First-principles data

DFT-r2SCAN gives body-centered cubic W a K_0 of 320 GPa. As measured, it has a bulk modulus of 324 GPa.
PET-OMat-S (machine-learned potential) predicts that monoclinic Ta2NbTi2C5 (C2/m) has a K_0 of 279 GPa.